{"formula": "ZnSnO₂", "sg": "Imma", "xc": "GGA-PBE", "remark": "doubtful", "hole conductivity effective mass (directional harmonic mean) [mₑ]": 1.371}
{"formula": "ordered AlAs₀.₂₅Sb₀.₇₅", "sg": "R3m", "xc": "GGA-PBE", "hole conductivity effective mass (directional harmonic mean) [mₑ]": 0.170, "arithmetic mean of the Voigt and Reuss shear moduli [GPa]": 31.53, "VRH-averaged elastic modulus E [GPa]": 78.77, "single-crystal elastic constant C11 [GPa]": 98.72, "single-crystal elastic constant C12 [GPa]": 30.99}
{"formula": "InAuS₃", "sg": "C2/c", "xc": "GGA-PBE", "hole conductivity effective mass (directional harmonic mean) [mₑ]": 1.917}
{"formula": "WMoS4", "sg": "Pm", "xc": "GFN1-xTB (tight binding)", "hole conductivity effective mass (directional harmonic mean) [mₑ]": 0.754}
{"formula": "MgZn₂O₃", "sg": "Cmc2₁", "case": "+1.5% biaxial strain in the (001) plane", "xc": "DFT-LDA", "hole conductivity effective mass (directional harmonic mean) [mₑ]": 0.742}
{"formula": "Li₂SnMoO₆", "sg": "R3̄", "xc": "TPSS", "hole conductivity effective mass (directional harmonic mean) [mₑ]": 1.781}
{"formula": "Pb₃HfTi₂O₉", "sg": "Cmmm", "case": "at 6 GPa", "xc": "r²SCAN", "hole conductivity effective mass (directional harmonic mean) [mₑ]": 0.472}
{"formula": "Zn₃S₂Se", "sg": "P3m1", "case": "-2.4% biaxial strain in the (11-20) plane", "xc": "PBE+D3(BJ)", "hole conductivity effective mass (directional harmonic mean) [mₑ]": 0.334, "E(ε) − E(0) [meV atom⁻¹]": 10.57, "mean in-plane stress (negative in compression) [GPa]": -3.276}
{"formula": "orthorhombic SiSe₂", "sg": "Ibam", "case": "+1.5% biaxial strain in the (001) plane", "xc": "r2SCAN+rVV10", "hole conductivity effective mass (directional harmonic mean) [mₑ]": 1.378, "E(ε) − E(0) [meV atom⁻¹]": 0.603, "mean in-plane stress (negative in compression) [GPa]": 0.339}
{"formula": "ordered NiCl₁.₅Br₀.₅", "sg": "C2/m", "case": "+2% biaxial strain in the (001) plane", "xc": "rev-vdW-DF2", "hole conductivity effective mass (directional harmonic mean) [mₑ]": 1.119, "largest on-site spin moment [Bohr magnetons]": 1.432, "E(ε) − E(0) [meV atom⁻¹]": 5.009, "mean in-plane stress (negative in compression) [GPa]": 2.130}
{"formula": "cubic double perovskite ScPb₂SbO₆", "xc": "GGA-PBE", "remark": "doubtful", "hole conductivity effective mass (directional harmonic mean) [mₑ]": 1.619}
{"formula": "GeSi9", "sg": "Cm", "case": "+2% uniaxial strain along [010], other dimensions held", "xc": "GFN1-xTB (tight binding)", "hole conductivity effective mass (directional harmonic mean) [mₑ]": 0.311, "E(ε) − E(0) [meV atom⁻¹]": 3.995, "uniaxial tensile stress (negative in compression) [GPa]": 2.806}